Calculations on HfMn (Fd-3m) with PBEsol+DMFT yield a largest lasting moment of a d shell in the paramagnet of 0.697 μB and a largest instantaneous moment of a d shell of 2.168 μB.
With DFT (r2SCAN), we obtain for an intermetallic TaAuAl(001) slab (P4/nmm, #129) (8.7 Å thick) a density of states within about 0.2 eV of the Fermi level of 0.411 states/eV per atom.
Calculations on ordered W0.5Mo1.5CuAl5 (Cmmm, #65) with DFT (r2SCAN) yield a lattice constant a of 7.513 Å, a lattice constant b of 16.43 Å and a lattice constant c of 3.754 Å.
Calculations on phosphorus on the sulfur site in ordered Sn0.6Ge0.4S0.4Se1.6 (P-3m1, #164) (1 out of 6) with HSE06+D3(BJ) yield a density of states within about 0.4 eV of the Fermi level of 0.129 states/eV per atom.
With hybrid DFT (HSE06), we obtain for selenium on the sulfur site in ordered Cs0.5Rb0.5S (Imm2, #44) (Se doping level: 4.17%) a lattice constant a of 5.136 Å, a lattice constant b of 7.212 Å, a lattice constant c of 8.879 Å, a mean distance from the doped site to its nearest neighbour of 2.251 Å and a change in volume per atom of 0.603 %.
With DFT (r2SCAN), we obtain for Ti substituting for Bi in Ca2BiAsO6 (Cmc21) (1 in 4) a net spin moment of the cell of 1 μB and a largest spin moment on one atom of 0.587 μB.
Calculations on RhCo2Pt (I-4m2) with hybrid DFT (HSE06) yield a density of states within about 0.2 eV of the Fermi level of 0.461 states/eV per atom, a spin polarisation near the Fermi level of -40.24 % and a largest spin moment on one atom of 2.318 μB.
Calculations on La2Rh4NiAs3 (C222) with PBEsol+DMFT yield a largest lasting moment of a d shell in the paramagnet of 0.319 μB and a largest instantaneous moment of a d shell of 1.217 μB.
With DFT-PBEsol, we obtain for an intermetallic CoPt3Ni3(010) slab (Imm2, #44) (7.2 Å thick) a work function of 5.23 eV.
With r2SCAN+rVV10, we obtain for a sheet of Mg2BrI3 (Pm) (1 layer) a hole mass (harmonic mean over directions) of 0.502 m_e.
With DFT-PBEsol, we obtain for a Cd2ZnSeTe2(100) slab (I-4m2, #119) (8.8 Å thick) a calculated band gap of 1.32 eV.
With DFT (r2SCAN), we obtain for an intermetallic Sc4AgZn2Al(10-10) slab (R-3m, #166) (4.1 Å thick) a density of states within about 0.2 eV of the Fermi level of 1.126 states/eV per atom.